zinc blende carborundum, Nᵢ, neutral, 1 unpaired electron by r²SCAN -> on-site force constant of N along the softest direction 4.1 eV/Å², on-site force constant of N along the intermediate principal axis 42.9 eV/Å², on-site IFC of N (stiffest axis) 48.2 eV/Å²